First-principles data

formula & symmetry & case & functional & remark & result \\
\hline
amorphous HfO2 and amorphous SiO2 between TiN(001) electrodes with 1.7 more O per nm² & - & O atom (bonded to 3 Hf at 2.06 to 2.15 Å; 3.6 Å from the defect's centre; 4.5 Å into the amorphous HfO2 from the electrode's outer plane) at Ti on Hf's site (2.1 Å into the amorphous HfO2 from the electrode's outer plane) in a stack & r2SCAN ΔSCF & atoms' shifts narrowly missed their lab check; one small model of the interface; includes a wider rearrangement of the stack & O 1s chemical shift relative to the same atom in the absence of the defect 0.38 eV \\
hydroxylated m-ZrO$_2$($\bar{1}$11) slab with 4.5 bridge-bonded OH per nm² of surface & - & O atom (in C4H10O3P; bonded to P; accepting an H bond from O) of reacted BuPO3H2 (split into C4H10O3P (on Zr) and H (on O)), θ = 0.75 nm⁻² & HSE06 ΔSCF on r2SCAN+rVV10 geometries & not checked against measurements; other products may be lower & core-level O 1s binding-energy shift (relative to O bonded to P in gaseous BuPO3H2) -1.09 eV \\
monoclinic HfO$_2$ & - & S$_{\mathrm{O}}$ center, charge 0, on the O site with 3 Hf at 2.04 to 2.14 Å, atom: O with 4 Hf at 2.08 to 2.26 Å, 4.3 Å from the defect & HSE06 ΔSCF on r2SCAN geometries & such values missed their lab check & ΔE$_B$(O 1s) relative to the same site in the perfect lattice 0.30 eV; ΔE$_B$(O 1s) relative to the perfect-crystal O site average 0.56 eV \\
amorphous In2O3 & - & O atom (neighbours In at 2.16 Å (which has 5 O), In at 2.20 Å (5 O), In at 2.22 Å (5 O), In at 2.28 Å (6 O); 2.6 Å from the defect) at an O vacancy (charge +2; the missing O was bonded to 3 In; nearest metals In at 2.2 Å, In at 2.6 Å, In at 2.7 Å, In at 3.4 Å and In at 3.7 Å) & r2SCAN ΔSCF & not checked against measurements; a learned potential made the glass; includes a lasting rearrangement of the glass; without the cell's charged background, about 0.2 eV higher per unit of positive charge & ΔE$_B$(O 1s) with respect to the pristine-film O average 0.83 eV \\
(001)Si/SiO$_2$ structure (model no. 2) & - & O atom (bonded to 2 Si at 1.62 to 1.73 Å with an angle of 126°; 2.3 Å from the defect's centre; 0.4 Å into the Si from the interface) at interstitial H (charge -1; 2.5 Å into the Si from the interface) in a stack & r2SCAN ΔSCF on HSE06 geometries & atoms' shifts narrowly missed their lab check; one small model of the interface & O 1s chemical shift relative to the same atom in the absence of the defect -1.09 eV \\
clean (010) face of orthorhombic NiSi (Pnma, shortest axis b) & - & O atom (bonded to W, and to Si of the surface) of intact adsorbed WOCl4, θ = 0.89 nm⁻² & PBEsol ΔSCF on r2SCAN+rVV10 geometries & not checked against measurements; the thin slab distorts; the surface is metastable, as it has a lower form; at best metastable, as a reacted form is lower & O 1s CLS vs. W-bonded O in gas-phase WOCl$_4$ (WF of the adsorbate-free surface added) -2.98 eV \\
amorphous indium gallium zinc oxide with an atomic ratio of In:Ga:Zn = 2:1:1 & - & O atom (of a hydroxyl; neighbours Ga at 1.94 Å (which has 4 O), Zn at 2.19 Å (5 O), Zn at 2.31 Å (4 O); H at 0.973 Å; 0.97 Å from the defect) at interstitial H (charge +1; as a hydroxyl; nearest metals Zn at 2.4 Å, Ga at 2.5 Å, In at 2.7 Å, Zn at 2.8 Å and Ga at 3.1 Å) & r2SCAN ΔSCF & a learned potential made the glass; without the cell's charged background, about 0.2 eV higher per unit of positive charge & ΔE$_B$(O 1s) with respect to the pristine-film O average 1.88 eV \\
bare Ru(0001) slab & - & O atom (bonded to H and C, and to Ru of the surface) of intact adsorbed MeOH, θ = 0.99 nm⁻² & r2SCAN ΔSCF on r2SCAN+rVV10 geometries & not checked against measurements & core-level O 1s binding-energy shift (relative to O bonded to H and C in gaseous MeOH, after adding the adsorbate-free surface's work function) -0.95 eV; initial-state part of the O 1s shift (relative to O bonded to H and C in gaseous MeOH, after adding the adsorbate-free surface's work function) 2.54 eV; final-state (screening) part of the O 1s shift (relative to O bonded to H and C in gaseous MeOH, after adding the adsorbate-free surface's work function) -3.49 eV \\
amorphous indium gallium zinc oxide with an atomic ratio of In:Ga:Zn = 1:3:6 & - & O atom (neighbours Ga at 1.82 Å (which has 4 O), Ga at 1.88 Å (3 O), Zn at 1.94 Å (4 O); 2.79 Å from the defect) at an O vacancy holding one H (charge +1; as H on metal; the missing O was bonded to 2 Ga and 2 Zn; nearest metals Ga at 1.8 Å, Ga at 2.3 Å, Zn at 2.3 Å, Zn at 2.5 Å and Zn at 3.2 Å) & r2SCAN ΔSCF & not checked against measurements; a learned potential made the glass; without the cell's charged background, about 0.2 eV higher per unit of positive charge & ΔE$_B$(O 1s) with respect to the pristine-film O average 0.47 eV \\
a-InGaO (In:Ga = 1:2) & - & O atom (of a hydroxyl; neighbours Ga at 2.09 Å (which has 5 O), In at 2.22 Å (6 O), Ga at 2.30 Å (5 O); H at 0.978 Å; 0.98 Å from the defect) at interstitial H (charge -1; as a hydroxyl; nearest metals Ga at 2.5 Å, In at 2.6 Å, Ga at 2.6 Å, In at 2.8 Å and Ga at 2.9 Å) & r2SCAN ΔSCF & a learned potential made the glass; metals trap two of the electrons, and in HSE06 such forms are almost never as stable as charge +1; includes a lasting rearrangement of the glass; without the cell's charged background, about 0.2 eV higher per unit of positive charge & ΔE$_B$(O 1s) with respect to the pristine-film O average 0.82 eV \\
Al$_2$O$_3$-on-Al$_{0.25}$Ga$_{0.75}$N heterostructure with (0001) substrate orientation & - & O atom (bonded to 3 Al at 1.75 to 1.89 Å; 5.3 Å from the defect's centre; 3.4 Å into the amorphous Al2O3 from the interface at the Ga face (0001) of Al0.25Ga0.75N) at an O vacancy (charge +1; spin moment 1 μB; 4.8 Å into the amorphous Al2O3 from the interface at the Ga face (0001) of Al0.25Ga0.75N) in a stack & r2SCAN ΔSCF on HSE06 geometries & atoms' shifts narrowly missed their lab check; one small model of the interface; the glass has partly ordered; the mean of any spin-split line; atoms move off their sites & O 1s chemical shift relative to the same atom in the absence of the defect 0.59 eV \\
amorphous indium gallium zinc oxide with an atomic ratio of In:Ga:Zn = 2:1:2 & - & O atom (neighbours Ga at 1.80 Å (which has 4 O), In at 2.11 Å (5 O), In at 2.17 Å (5 O); 1.6 Å from the defect) at an O vacancy (charge +2; the missing O was bonded to 2 In, 1 Ga and 1 Zn; nearest metals Zn at 2.0 Å, Ga at 2.4 Å, In at 2.4 Å, In at 2.4 Å and Zn at 3.2 Å) & LAK ΔSCF on r2SCAN geometries & not checked against measurements; a learned potential made the glass; includes a lasting rearrangement of the glass; without the cell's charged background, about 0.2 eV higher per unit of positive charge & ΔE$_B$(O 1s) with respect to the pristine-film O average 0.82 eV \\
bare Cu(111) slab & - & O atom (bonded to Ru) of intact adsorbed RuO4, θ = 1.14 nm⁻² & r2SCAN ΔSCF on r2SCAN+rVV10 geometries & not checked against measurements; a charge-transfer final state, so the main line may lie higher & O 1s CLS vs. Ru-bonded O in gas-phase RuO$_4$ (WF of the adsorbate-free surface added) -4.95 eV; core-hole screening part of the O 1s CLS relative to O bonded to Ru in an isolated RuO$_4$ molecule, with the pre-adsorption surface work function added to the binding energy -3.31 eV \\
amorphous InGaZnO$_4$ with a low mass density of 4.75 g cm⁻³ & - & O atom (of those within 4 Å) whose 1s level changes most at an O vacancy (charge 0) & HSE06 ΔSCF on r2SCAN geometries & not checked against measurements; a learned potential made the glass; some sites aren't minima in HSE06; some sites include a lasting rearrangement of the glass & mean O 1s core-level binding-energy shift over the 6 sites bonded to 1 In, 1 Ga and 1 Zn (relative to the O mean in the defect-free film) -0.34 eV \\
a-InZnO (In:Zn = 2:1) & - & O atom (neighbours Zn at 1.92 Å (which has 4 O), In at 2.07 Å (5 O), In at 2.10 Å (6 O), In at 2.42 Å (6 O); 1.86 Å from the defect) at an O vacancy (charge +2; the missing O was bonded to 3 In and 1 Zn; nearest metals Zn at 1.9 Å, In at 2.3 Å, In at 2.6 Å, In at 2.7 Å and In at 3.2 Å) & LAK ΔSCF on r2SCAN geometries & not checked against measurements; a learned potential made the glass; without the cell's charged background, about 0.2 eV higher per unit of positive charge & ΔE$_B$(O 1s) with respect to the pristine-film O average 0.79 eV \\
argutite (GeO$_2$) & - & N$_{\mathrm{O}}$ center, charge -1, atom: O with 3 Ge at 1.85 to 1.91 Å, 2.5 Å from the defect & r2SCAN ΔSCF & such values missed their lab check & O 1s core-level shift relative to the perfect crystal -0.74 eV; initial-state term of ΔE$_B$(O 1s) (defective minus perfect crystal) -0.71 eV; core-hole screening component of the oxygen 1s XPS chemical shift vs. the defect-free crystal -0.03 eV \\
bare Si(100), with buckled dimers (p(2×2)) & - & O atom (bonded to C, and to Si of the surface) of intact adsorbed hexafluoroacetylacetone (enol), coverage 0.85 per nm² & HSE06 ΔSCF on r2SCAN+rVV10 geometries & not checked against measurements & core-level O 1s binding-energy shift (relative to O bonded to C in gaseous Hhfac) -1.50 eV \\
hydroxylated h-La$_2$O$_3$(0001) with 10.0 OH nm⁻² & - & surface O atom (bonded to H and 3 La; 0.2 Å below the adsorbate-free surface's top heavy atom) beside the adsorbed product of the step O-H* + MoO2Cl2 → O-MoO2Cl* + HCl, θ = 0.83 nm⁻² & HSE06 ΔSCF on r2SCAN+rVV10 geometries & its lab check passed, but had no case like this; one of several forms of this termination; the surface is metastable, as it has a lower form; the substrate's O line converged slowly; the product may have lower forms; a little less sure, as it converged slowly & O 1s core-level shift with respect to the substrate line 2.27 eV \\
amorphous indium gallium zinc oxide with an atomic ratio of In:Ga:Zn = 1:1:4 & - & O atom (neighbours Zn at 1.90 Å (which has 4 O), Zn at 1.99 Å (4 O), In at 2.16 Å (6 O); 3.13 Å from the defect) at interstitial H (charge -1; as H on metal; nearest metals Zn at 1.7 Å, In at 1.9 Å, Zn at 2.5 Å, In at 2.9 Å and Zn at 3.2 Å) & LAK ΔSCF on r2SCAN geometries & not checked against measurements; a learned potential made the glass; usually not the lowest form at this charge; without the cell's charged background, about 0.2 eV higher per unit of positive charge & ΔE$_B$(O 1s) with respect to the pristine-film O average -1.00 eV \\
alpha-Al2O3 & R-3c & Ga on Al's site next to interstitial O, charge -2, atom: O with 4 Al at 1.87 to 1.92 Å and 4 O at 2.14 to 2.43 Å, part of the defect & HSE06 ΔSCF on r2SCAN geometries & such values missed their lab check & O 1s core-level shift relative to the perfect crystal -2.09 eV \\
amorphous indium gallium zinc oxide with an atomic ratio of In:Ga:Zn = 1:2:1 & - & O atom (of a hydroxyl; neighbours Ga at 1.90 Å (which has 4 O), Ga at 1.97 Å (5 O); H at 0.971 Å; 0.97 Å from the defect) at interstitial H (charge +1; as a hydroxyl; nearest metals Ga at 2.4 Å, Ga at 2.4 Å, Zn at 2.4 Å, Ga at 2.7 Å and Zn at 2.8 Å) & r2SCAN ΔSCF & a learned potential made the glass; without the cell's charged background, about 0.2 eV higher per unit of positive charge & ΔE$_B$(O 1s) with respect to the pristine-film O average 2.00 eV \\
m-phase HfO$_2$(010) film between TiN(001) contacts with 3.7 added oxygen atoms per square nanometer & - & O atom (bonded to 1 H at 0.97 Å, 1 Ti at 2.05 Å and 1 Hf at 2.06 Å; bonded to the added H; 2.0 Å into the monoclinic HfO2(010) from the electrode's outer plane) at interstitial H (2.2 Å into the monoclinic HfO2(010) from the electrode's outer plane) in a stack & PBEsol ΔSCF on r2SCAN geometries & atoms' shifts narrowly missed their lab check; one small model of the interface & O 1s chemical shift relative to the same atom in the absence of the defect 1.85 eV; O 1s core-level shift in the initial-state approximation, with respect to the same atom in the absence of the defect 0.84 eV; screening part of the defect-induced O 1s core-level shift (same atom, with vs. without the defect) 1.01 eV \\
Mo(110) with half a monolayer of O adsorbed at three-fold hollows in a (2×1) pattern & - & O atom (bonded to H and C; donating an H bond to O) of intact adsorbed acetic acid, θ = 0.89 nm⁻² & PBEsol ΔSCF on r2SCAN+rVV10 geometries & not checked against measurements & O 1s CLS with the bare substrate's work function added, vs. gaseous AcOH (O site bonded to H and C) -1.60 eV \\
TaC(001)/monoclinic HfO$_2$(001)/TaC(001) & - & O atom (bonded to 3 Hf at 2.06 to 2.14 Å; 5.4 Å into the monoclinic HfO2(001) from the electrode's outer plane) in a stack & PBEsol ΔSCF on r2SCAN geometries & atoms' shifts narrowly missed their lab check; one small model of the interface; the shift's zero is unsure by a few tenths of an eV & E$_B$ − ⟨E$_B$⟩ for O 1s (average taken in monoclinic HfO$_2$(001), 3–5.5 Å from the metal) -0.28 eV; ΔE$_{init}$(O 1s) relative to the mean binding energy 3–5.5 Å from the metal in monoclinic HfO$_2$(001) -0.29 eV; ΔBE_final-state(O 1s) (reference: mean line in m-HfO$_2$(001), 3–5.5 Å from the metal) 0.01 eV \\
amorphous In-Ga-Zn oxide (In:Ga:Zn = 3:1:1) & - & O atom (of a hydroxyl; neighbours In at 2.18 Å (which has 6 O), In at 2.30 Å (6 O), In at 2.42 Å (5 O); H at 0.972 Å; 0.97 Å from the defect) at interstitial H (charge -1; as a hydroxyl; nearest metals In at 2.7 Å, In at 2.8 Å, In at 2.9 Å, In at 3.0 Å and Zn at 3.1 Å) & LAK ΔSCF on r2SCAN geometries & a learned potential made the glass; metals trap two of the electrons, and in HSE06 such forms are almost never as stable as charge +1; includes a lasting rearrangement of the glass; without the cell's charged background, about 0.2 eV higher per unit of positive charge & ΔE$_B$(O 1s) with respect to the pristine-film O average 0.98 eV \\
amorphous indium gallium zinc oxide with an atomic ratio of In:Ga:Zn = 5:1:6 & - & O atom (neighbours Ga at 1.98 Å (which has 4 O), Zn at 2.05 Å (4 O), In at 2.16 Å (5 O), In at 2.18 Å (5 O); 2.38 Å from the defect) at an O vacancy holding one H (charge +1; as H on metal; the missing O was bonded to 1 In, 1 Ga and 2 Zn; nearest metals Ga at 1.8 Å, Zn at 2.0 Å, In at 2.1 Å, Zn at 2.7 Å and Zn at 3.0 Å) & LAK ΔSCF on r2SCAN geometries & not checked against measurements; a learned potential made the glass; without the cell's charged background, about 0.2 eV higher per unit of positive charge & ΔE$_B$(O 1s) with respect to the pristine-film O average 0.83 eV \\
1L MoS$_2$ covered by amorphous SiO$_2$ & - & O atom (bonded to 1 S at 1.57 Å and 1 Si at 1.69 Å with an angle of 148°; 0.0 Å from the defect's centre; 0.3 Å into the amorphous SiO2 from the interface) at an O dangling bond (backed by one Si) (charge +1; 0.3 Å into the amorphous SiO2 from the interface) in a stack & HSE06 ΔSCF on HSE06+D3(BJ) geometries & atoms' shifts narrowly missed their lab check; one small model of the interface; atoms move off their sites & core-level shift (CLS) of O 1s from its mean binding energy inside the pristine (defect-free) amorphous SiO$_2$ 0.76 eV \\
amorphous In-Zn oxide (In:Zn = 1:1) & - & O atom (neighbours Zn at 1.99 Å (which has 3 O), In at 2.08 Å (5 O), In at 2.11 Å (5 O), Zn at 2.42 Å (4 O); 2.39 Å from the defect) at an O vacancy (charge 0; the missing O was bonded to 1 In and 3 Zn; nearest metals Zn at 1.5 Å, Zn at 1.7 Å, Zn at 1.7 Å, Zn at 2.7 Å and In at 3.0 Å) & HSE06 ΔSCF on r2SCAN geometries & not checked against measurements; a learned potential made the glass; it may ionize in a larger cell; includes a lasting rearrangement of the glass & ΔE$_B$(O 1s) with respect to the pristine-film O average 0.07 eV \\
pristine CoSi$_2$(111) terminated by a complete Si–Co–Si triple layer & - & O atom (bonded to C; O-C 1.18 Å) of intact adsorbed CoCp(CO)2, θ = 0.91 nm⁻² & r2SCAN ΔSCF on r2SCAN+rVV10 geometries & not checked against measurements; partly dissociated, with a bond stretched by over 18% & core-level O 1s binding-energy shift (relative to O bonded to C in gaseous CoCp(CO)2, after adding the adsorbate-free surface's work function) -2.59 eV; initial-state part of the O 1s shift (relative to O bonded to C in gaseous CoCp(CO)2, after adding the adsorbate-free surface's work function) 0.20 eV; final-state (screening) part of the O 1s shift (relative to O bonded to C in gaseous CoCp(CO)2, after adding the adsorbate-free surface's work function) -2.79 eV \\
bare Al(111) slab & - & O atom (bonded to 3 Al of the surface; one of 3 alike) of reacted O3 (split into 3 × O (on Al)), θ = 0.91 nm⁻² & PBEsol ΔSCF on r2SCAN+rVV10 geometries & not checked against measurements; other products may be lower & O 1s XPS chemical shift referenced to O bonded to O in gas-phase O$_3$, with the work function of the surface without adsorbate added -6.43 eV \\
hydroxylated wurtzite ZnO(0001) (5.6 bridging OH/nm²) & - & O atom (bonded to H and C, and to Zn of the surface; accepting an H bond from O, donating an H bond to O) of intact adsorbed EtOH, θ = 0.92 nm⁻² & r2SCAN ΔSCF on r2SCAN+rVV10 geometries & not checked against measurements; the slab has an unscreened polarization field; at best metastable, as a reacted form is lower; a bond of the surface opens & core-level O 1s binding-energy shift (relative to O bonded to H and C in gaseous EtOH) -3.22 eV; initial-state part of the O 1s shift (relative to O bonded to H and C in gaseous EtOH) -0.87 eV; final-state (screening) part of the O 1s shift (relative to O bonded to H and C in gaseous EtOH) -2.35 eV \\
silanol-terminated SiO$_2$ (α-cristobalite, (101) face) with 4.9 single ≡Si–OH sites per nm² & - & O atom (in C3H7O2Si; bonded to C; accepting 2 H bonds from O) of the adsorbed product of the step O-SiMe2(NMe2)* + HCOOH → O-SiMe2(O2CH)* + HNMe2 (earlier: SiMe2(NMe2)2 binds at O-H and loses NMe2 as HNMe2), θ = 0.61 nm⁻² & PBEsol ΔSCF on r2SCAN+rVV10 geometries & not checked against measurements; the product may have lower forms & O 1s BE shift (reference: O attached to C in HCOOH vapor) -0.09 eV \\